{"formula": "CsLaHf2O6", "sg": "P4/mmm", "xc": "DFT (PBE)", "formation energy from the elements [eV per atom]": -3.2}
{"formula": "orthorhombic In2PBr", "sg": "Pmn2_1, No. 31", "case": "uniaxial [100] strain of -1.5%", "xc": "PBE+D3", "remark": "doubtful: the k-points may have missed a band edge, or a crossing of bands", "computed band gap [eV]": 0.3}
{"formula": "tetragonal PbSiGe2", "sg": "P-4m2, No. 115", "xc": "DFT (PBE)", "crystal density [g/cm³]": 5.843, "average nearest-neighbor distance [Å]": 2.545, "lattice parameter a [Å]": 4.205, "lattice constant c [Å]": 6.116, "mean distance d_avg of the 4 nearest atoms from the Pb site [Å]": 2.724}
{"formula": "CuPt-ordered In2PAs", "sg": "R3m", "case": "+3% biaxial strain in the (10-10) plane", "xc": "DFT (r2SCAN)", "average volume per atom [Å³/atom]": 28}
{"formula": "rhombohedral ordered Ge0.7Si0.3", "sg": "R3m, No. 160", "xc": "DFT (PBEsol)", "harmonic average of the effective mass of holes over crystal directions [m₀]": 0.065}
{"formula": "tetragonal Nb3Hf5C8", "sg": "P4/mmm, No. 123", "case": "-1.5% (100) biaxial strain", "xc": "PET-MAD-S 1.6 (machine-learned potential)", "energy difference ΔE with respect to the unstrained lattice [meV atom⁻¹]": 8.900, "direction-averaged in-plane stress σ_ip (positive for tension) [GPa]": -8.124}
{"formula": "hexagonal Co3Al", "sg": "P-6m2, No. 187", "case": "in the unit cell of FeCo3", "xc": "DFT (r2SCAN)", "net spin moment [μB/atom]": 1.2}
{"formula": "tetragonal AlFeLa2O6", "sg": "P4/mmm, No. 123", "xc": "DFT (PBE)", "remark": "doubtful", "maximum atom-resolved spin moment [Bohr magnetons]": 2.198}
{"formula": "defect chalcopyrite Ga2HgSe4", "xc": "DFT (PBE)", "electron effective mass m* [m₀]": 0.11}
{"formula": "rhombohedral NbTaLi2O6", "sg": "R3, No. 146", "case": "at 1.5 GPa", "xc": "DFT (PBEsol)", "lattice parameter a [Å]": 5.115, "lattice constant c [Å]": 13.75, "crystal density [g/cm³]": 6.134, "average nearest-neighbor distance [Å]": 1.927, "minimum first-shell coordination distance d_min of Ta [Å]": 1.907, "longest Ta bond length in the first coordination shell [Å]": 2.075}
{"formula": "triclinic CuH4NiO4", "sg": "P-1, No. 2", "xc": "rVV10", "remark": "doubtful", "harmonic average of the effective mass of holes over crystal directions [m₀]": 1.352}
{"formula": "monoclinic ordered Sn0.125Ge0.875Se", "sg": "Cm, No. 8", "case": "+0.8% (001) biaxial strain", "xc": "r²SCAN+rVV10", "lattice parameter a [Å]": 9.132, "b [Å]": 7.753, "lattice constant c [Å]": 11.07, "crystal density [g/cm³]": 5.335, "average nearest-neighbor distance [Å]": 2.565, "minimum first-shell coordination distance d_min of Se [Å]": 2.541}
{"formula": "orthorhombic ordered PtGe0.5Si0.5", "sg": "Pmma, No. 51", "xc": "DFT (PBE)", "formation energy from the elements [eV per atom]": -0.5}
{"formula": "trigonal CoRh", "sg": "P3m1, No. 156", "case": "+1.2% (0001) biaxial strain", "xc": "DFT (PBE)", "net spin moment [μB/atom]": 0.9}
{"formula": "ZrIrSi2", "sg": "Pmn21", "xc": "PET-OMat-S (machine-learned potential)", "lowest optical phonon frequency at Γ (imaginary shown as negative) [cm^-1]": 67.37}
{"formula": "trigonal TaGaCGe", "sg": "P3m1, No. 156", "case": "+1% (0001) biaxial strain", "xc": "DFT (PBE)", "electronic DOS in a window of about ±0.2 eV centered on the Fermi energy [states/eV per atom]": 0.438, "energy difference ΔE with respect to the unstrained lattice [meV atom⁻¹]": 1.970, "direction-averaged in-plane stress σ_ip (positive for tension) [GPa]": 1.913}